DFT results

When a neutral La vacancy defect ($\mathrm{Vac_{La}}$) in La$_2$IrPt$_3$Ga$_4$ (#115) (30-atom cell, from the pure elements) is calculated with HSE06 hybrid DFT (remark: doubtful: it includes the strain energy of another functional's geometry), the formation energy E$_f$ is 4.55 eV.

When Co$_4$Cu$_3$PtNi$_6$ (#1) is calculated with DFT (PBEsol), the atomic volume is 11.0 Å^3/atom.

We ran r2SCAN meta-GGA on a neutral Hf vacancy defect ($\mathrm{Vac_{Hf}}$) (site 2 of 2) in Hf$_3$FePt$_{12}$ (#123) (32-atom cell, from the pure elements) and found that its formation energy E$_f$ is 5.27 eV.

We ran PBEsol0 on CaSnZn$_2$O$_4$ (#25) and found that its calculated energy band gap is 2.81 eV.

When Bi at the Hg position ($\mathrm{Bi_{Hg}}$) (next to 2 Se and 2 Te) in Cd$_2$Hg$_2$Se$_3$Te (#1) (1 in 8) is calculated with vdW-DF3-opt2, the calculated widest band gap in the vicinity of the Fermi level is 0.244 eV and the calculated energy gap between occupied and unoccupied states is 0.000 eV.

When SrLaAgTe$_3$ (#11) is calculated with DFT (PBEsol), the K$_0$ is 38 GPa.

We ran SevenNet-0 (machine-learned potential) on Co at the vanadium position ($\mathrm{Co_{V}}$) in D022 VAl$_3$ (1 in 9) and found that its substitution energy E$_{sub}$ is -0.06 eV.

When LiBa2AgP2 (P-6m2) is calculated with SevenNet-0+D3(BJ) (machine-learned potential), the elastic stiffness coefficient c$_{44}$ is 19.22 GPa, the Poisson's ratio ν$_H$ in the Hill approximation is 0.310, the v$_L$ (polycrystal) is 4.141 km s⁻¹, the shear sound speed (polycrystalline) is 2.174 km s⁻¹ and the elastic Debye temperature θ$_D$ is 246.9 K.

We ran r2SCAN meta-GGA on a neutral Si vacancy defect ($\mathrm{Vac_{Si}}$) in Sc$_6$PdSi$_2$ (#157) (27-atom cell, from the pure elements) and found that its formation energy E$_f$ is 2.51 eV.

When Mg$_3$Y$_3$CuGe$_2$ (#189) is calculated with r²SCAN+D3(BJ), the ΔE$_f$ is -0.68 eV atom⁻¹.

We ran DFT (PBEsol) on the (010) surface of HgZn2SSe2 (Imm2) (4.0 Å film) and found that its IP is 5.39 eV.

When ZrTi$_2$O$_6$ (#5) is calculated with HSE06 hybrid DFT, the calculated widest band gap in the vicinity of the Fermi level is 5.478 eV and the calculated energy gap between occupied and unoccupied states is 5.478 eV.

When Sn$_2$PtS$_6$ (#12) is calculated with HSE12 (remark: doubtful), the harmonic mean of the directional hole effective masses is 1.075 m_e.

We ran r2SCAN meta-GGA on Zr$_2$TiNb$_2$N$_5$ (#107) (remark: doubtful) and found that its electronic density of states near the Fermi level (within about 0.2 eV) is 0.405 states/eV per atom.

When Nb at the Cr position ($\mathrm{Nb_{Cr}}$) in CrO$_2$F$_2$ (#14) (1 in 8) is calculated with rVV10, the net magnetic moment of the simulation cell (spin only) is 1 μB and the largest atomic spin magnetic moment is 0.480 μB.

We ran r2SCAN meta-GGA on the (010) surface of LuWO4 (P2/c) (16.4 Å film) and found that its electron work function is 3.56 eV.

We ran HSE06 hybrid DFT on the (110) surface of ScPdAuZn (F-43m) (13.5 Å film) (remark: doubtful: it includes the strain energy of another functional's geometry) and found that its surface energy is 1.17 J m⁻².

We ran HSE12s on the (11-20) surface of Co2AgCu (R3m) (3.9 Å film) (remark: doubtful: the run may have ended in a false, metastable or unconverged electronic or spin state) and found that its electron work function is 3.82 eV.

When the (010) Y$_6$Rh$_5$Cu surface (#65) (14.3 Å film) is calculated with r²SCAN+SOC (remark: doubtful: it includes the strain energy of another functional's geometry), the surface energy is 1.33 J m⁻².

When the (100) Rb$_2$NiBr$_5$ surface (#107) (7.4 Å film) is calculated with HISS, the calculated energy band gap is 1.33 eV.

We ran r²SCAN+D3(BJ) on the (100) In$_5$P$_3$Sb$_2$ surface (#5) (14.5 Å film) and found that its conduction band minimum below the vacuum level is 3.42 eV.

We ran r2SCAN meta-GGA on neutral Pt on the Ni site ($\mathrm{Pt_{Ni}}$) (site 3 of 3) in MoPt$_6$Ni$_5$ (#65) (36-atom cell) and found that its electronic density of states near the Fermi level (within about 0.4 eV) is 0.930 states/eV per atom, its spin polarization P close to the Fermi level is -40.67 %, its net magnetic moment of the simulation cell (spin only) is 12.21 μB and its largest atomic spin magnetic moment is 0.899 μB.

We ran HSE06 hybrid DFT on a neutral Sn-on-Ge antisite (site 3 of 3) in SnGe3Si12 (Cm) (48-atom cell) and found that its calculated widest band gap in the vicinity of the Fermi level is 0.427 eV and its calculated energy gap between occupied and unoccupied states is 0.427 eV.

When the (110) surface of YAg2Al (Fm-3m) (4.8 Å film) is calculated with r²SCAN+rVV10, the electron work function is 3.53 eV.